First-principles data

* MnLiF4 in #109: r2SCAN+U shifted to the HSE06 gap direct absorption onset at α = 1 μm⁻¹ 4.01 eV, computed E_onset − Eg 0.13 eV, direct absorption onset at α = 10 μm⁻¹ 4.09 eV, absorption coefficient at 589 nm from direct transitions 0.00 per μm, limiting efficiency of a 0.5-micrometre-thick solar cell based on the direct absorption spectrum 0.0 %